Computed values

1. bare TiN(100) surface, reaction MoCl5 → MoCl4* + Cl* at a full inhibitor layer of pentanenitrile (bound by BuCN → C5H8N* + ½ H2; 2.8 per nm²), less one molecule per cell,, in-plane cell area 1.78 nm²: r²SCAN+rVV10 (remark: not checked against measurements; its electronic state is in doubt) energy change of reaction from isolated reactants to adsorbed products -5.75 eV